crystal & symmetry & case & theory & 900 K Seebeck coefficient when doped to 1e+18 carriers per cubic centimeter [μV K⁻¹] & 900 K Seebeck coefficient when doped to 1e+19 carriers per cubic centimeter [μV K⁻¹] & 900 K Seebeck coefficient when doped to 1e+20 carriers per cubic centimeter [μV K⁻¹] & 900 K Seebeck coefficient when doped to 1e+21 carriers per cubic centimeter [μV K⁻¹] \\
\hline
monoclinic MgV$_{2}$O$_{6}$ & C2/c & holes & r2SCAN with spin–orbit coupling & 818 & 619 & 422 & 228 \\